crystal & space group & case & method & result \\
\hline
Ti4Ni2P3 & Amm2 & (010) surface, 5.4 Å film & PBEsol+DMFT & largest local d moment surviving at long times in the paramagnet 0.479 Bohr magnetons; largest instantaneous d-shell moment m$_{inst}$ 1.692 Bohr magnetons; quasiparticle mass renormalization 1.367 \\
MnCo$_7$ & Fm$\bar{3}$m & neutral missing Co atom (next to 12 Co), 32-atom cell & PBEsol+DMFT & largest local d moment surviving at long times in the paramagnet 2.512 Bohr magnetons; largest instantaneous d-shell moment m$_{inst}$ 3.006 Bohr magnetons \\